DFT results

r²SCAN gives Ni3Si on InGaAs2(001) an interface energy per unit area of 1.37 J/m^2.

r²SCAN gives a ZrZn₂ contact to silicon(110) an interface energy per unit area of 0.23 J/m^2.

r²SCAN gives an α-FeSi₂ contact to diamond(110) an interface energy per unit area of 4.60 J/m^2.

r²SCAN predicts that a CuGa₂ contact to gallium nitride (0001̄) has an interface energy per unit area of 0.91 J/m^2.

r²SCAN gives a Ti₂Ga contact to F-terminated diamond(111) an interface energy per unit area of -3.68 J/m^2.

r²SCAN predicts that YPd3 on Ge(111) has an interface energy per unit area of 0.16 J/m^2.

r²SCAN predicts that a ZrNi₂Ga contact to silicon(111) has an interface energy per unit area of -0.32 J/m^2.

r²SCAN predicts that a beryllium contact to InGaAs₂(001) has an interface energy per unit area of 1.58 J/m^2.

r²SCAN gives a Nb₅Sb₄ contact to SiGe(110) an interface energy per unit area of 0.76 J/m^2.

r²SCAN predicts that a Zr₂Cu contact to gallium antimonide (001) has an interface energy per unit area of -0.56 J/m^2.

r²SCAN predicts that Ti5Ge3 on InP(110) has an interface energy per unit area of 0.29 J/m^2.

r²SCAN predicts that a ZrPt₃ contact to aluminum arsenide (001) has an interface energy per unit area of 0.38 J/m^2.

r²SCAN predicts that a VPd₂ contact to germanium(111) has an interface energy per unit area of 0.10 J/m^2.

r²SCAN predicts that an iridium monosilicide contact to zinc oxide (0001̄) has an interface energy per unit area of -0.83 J/m^2.

r²SCAN gives a rhodium germanide contact to indium phosphide (001) an interface energy per unit area of 0.76 J/m^2.

r²SCAN gives an erbium monosilicide contact to boron phosphide (110) an interface energy per unit area of 0.02 J/m^2.

r²SCAN predicts that NbPtSi on GaN(0001) has an interface energy per unit area of 2.15 J/m^2.

r²SCAN predicts that a RuGa contact to germanium(111) has an interface energy per unit area of 0.73 J/m^2.

r²SCAN predicts that a tantalum contact to germanium(110) has an interface energy per unit area of 0.95 J/m^2.

r²SCAN predicts that a dihafnium silicide contact to silicon(001), with segregated Pt has an interface energy per unit area of 0.57 J/m^2.

r²SCAN gives a hafnium disilicide contact to AlGaN₂(0001̄) an interface energy per unit area of 0.20 J/m^2.

r²SCAN predicts that a MgCu₂ contact to zinc oxide (101̄0) has an interface energy per unit area of -2.61 J/m^2.

r²SCAN predicts that a ScPd contact to gallium arsenide (001) has an interface energy per unit area of 0.09 J/m^2.

r²SCAN gives a hafnium trialuminide contact to 4H-SiC(0001) an interface energy per unit area of 1.84 J/m^2.